DFT results

Crystal, Space group, Method, K0 [GPa]
monoclinic C₁₁H₁₄N₂O₂, "C2/c, monoclinic", r2SCAN+rVV10, 16
Mg2CdZn2Te5, I-4m2, r2SCAN+rVV10, 44
tetragonal Cu6 Hf1 Si2, "P4/mmm, tetragonal", r2SCAN, 160
monoclinic Pt1 S1 Se1, "C2/m, monoclinic", r2SCAN+rVV10, 45